Calculated properties

## Al2B3N5 [I-4m2, tetragonal]
r²SCAN results
cell length a: 2.743 Å
c lattice constant: 20.08 Å
density: 3.439 g/cm3
mean nearest-neighbour distance: 1.682 Å
minimum distance from N to its nearest neighbors: 1.623 Å
largest N–ligand distance in the first coordination shell: 1.818 Å

## Ru5CoTa2 [I4/mmm, tetragonal]
r²SCAN results
cell length a: 5.428 Å
c lattice constant: 7.656 Å
density: 13.63 g/cm3
mean nearest-neighbour distance: 2.710 Å
mean Ta–neighbor distance (12 nearest neighbors): 2.712 Å